Simulation summary

DFT (r2SCAN) gives corundum-type indium(III) oxide [No. 167] a maximum directional lattice thermal conductivity at 300 K from the Boltzmann transport equation with r2SCAN of 16.05 W/m-K. DFT (r2SCAN) gives chalcopyrite zinc tin arsenide (temperature: 300) a maximum directional lattice thermal conductivity at 300 K from the Boltzmann transport equation with r2SCAN of 18.09 W/m-K, an isotopically pure average lattice thermal conductivity at 300 K (r2SCAN, BTE) of 17.79 W/m-K, a four-phonon contribution to the total scattering rate of heat-carrying phonons at 300 K (BTE, r2SCAN) of 10.6 %, a phonon mean free path at 50% cumulative lattice thermal conductivity at 300 K (BTE, r2SCAN) of 240.2 nm, a κ_lat along the a axis at 300 K from the phonon Boltzmann equation in r2SCAN of 16.99 W/m-K and a κ_ph(300 K) parallel to b from the Peierls–Boltzmann equation at the r²SCAN level of 16.99 W/m-K. In the lab, ZnSnAs2 (I-42d) shows a thermal conductivity of 15 W/(m K) (chalcopyrite, 300 K).